S4VW (No. 187) / GGA-PBE / net magnetic moment μ: 0.13 μB/atom
Fe2Mn (No. 69), (010) in-plane biaxial strain of +1.6% / GGA-PBE / net magnetic moment μ: 1.70 μB/atom
Zr3V2N5 (Immm) / LAK / net magnetic moment μ: 0.47 μB/atom
CoCu (No. 166) / GGA-PBE / net magnetic moment μ: 0.79 μB/atom
TiVO4 (C2/c) / HSE / net magnetic moment μ: 0.17 μB/atom
Sr2NiTeO6 (I4/m) / PBE+U / net magnetic moment μ: 0.00 μB/atom
chromium niobate (CrNbO4) (No. 119), (001) in-plane biaxial strain of +2% / LDA / net magnetic moment μ: 0.49 μB/atom
Li2NiO8W2 (No. 2), (010)-plane biaxial strain: +2%, cell clamped out of plane / GGA-PBE / net magnetic moment μ: 0.15 μB/atom
Mn2PtGa (Pmmm), -2% uniaxial strain along [010] / GGA-PBEsol / net magnetic moment μ: 0.00 μB/atom
vanadium disulfide (VS2), 2D sheet, under an in-plane biaxial strain of +1.2% / PW91 (remark: doubtful) / net magnetic moment μ: 0.09 μB/atom
Mg4N4V (No. 215), (001) in-plane biaxial strain of -1.2% / LDA / net magnetic moment μ: 0.11 μB/atom
CoFe2Ni (No. 47), under uniaxial strain of +1% in the [010] direction, other dimensions fixed / LAK / net magnetic moment μ: 2.01 μB/atom
CrCuO6V2 (No. 5) / r²SCAN / net magnetic moment μ: 0.59 μB/atom
Fe4Co3Ni (Cmmm), -0.5% biaxial strain in the (001) plane / WC / net magnetic moment μ: 2.07 μB/atom
titanium tribromide (TiBr3), 2D sheet, under an in-plane biaxial strain of +0.75% / MS2 / net magnetic moment μ: 0.25 μB/atom
CoCrGe2 (P21), -2% uniaxial strain along [001] / GGA-PBE / net magnetic moment μ: 0.23 μB/atom